Computed values

* the reaction MoOF4(g) + 5/2 SiH(CH3)3(g) → Mo(s) + 2 SiF(CH3)3(g) + 1/2 SiF4(g) + CO(g) + 5/2 H2(g) + 1/2 CH4(g): CCSD(T) with measured sublimation enthalpies reaction enthalpy at 298 K -4.27 eV
* reaction Ir(acac)(CO)2(g) + 12 N2O(g) → Ir(s) + 7 CO2(g) + 3/2 H2(g) + 12 N2(g) + 2 H2O(g), acac: acetylacetonate: CCSD(T) with measured sublimation enthalpies reaction enthalpy at 298 K -37.10 eV
* reaction Ru(chd)(CO)3(g) + 3/2 O2(g) → Ru(s) + C6H6(g) + 3 CO2(g) + H2(g), chd: 1,3-cyclohexadiene: ωB97M-V with measured sublimation enthalpies (remark: this method missed its lab check) reaction enthalpy at 298 K -7.63 eV
* the reaction Ni(dmap)2(g) + 6 SiH2Cl2(g) → NiSi2(s) + 2 CH3N(CH3)CH2C(CH3)O(g) + 4 SiHCl3(g) + 5 H2(g), dmap: 1-dimethylamino-2-propoxide: ωB97M(2) with measured sublimation enthalpies and rev-vdW-DF2's formation energy of the solid (remark: the same calculation in ωB97M-V missed its lab check) reaction enthalpy at 298 K 0.06 eV
* reaction Rh(cod)Cp(g) + 26 H2O(g) → Rh(s) + 13 CO2(g) + 69/2 H2(g), cod: 1,5-cyclooctadiene: ωB97M(2) with measured sublimation enthalpies (remark: the same calculation in ωB97M-V missed its lab check) reaction enthalpy at 298 K 10.09 eV
* net deposition reaction WF6 (g) + 5 SiH3N(CH3)2 (g) -> WSi2 (s) + 5 HN(CH3)2 (g) + 3 SiF2 (g) + 5 H2 (g): ωB97M-V with measured sublimation enthalpies and rev-vdW-DF2's formation energy of the solid (remark: this method missed its lab check) reaction enthalpy at 298 K -1.36 eV
* the reaction 3 MoH2Cp2(g) + 4/3 SiH3Cl(g) → Mo3Si(s) + 1/3 SiCl4(g) + 6 CpH(g) + 2 H2(g): CCSD(T) with measured sublimation enthalpies and rev-vdW-DF2's formation energy of the solid reaction enthalpy at 298 K -1.74 eV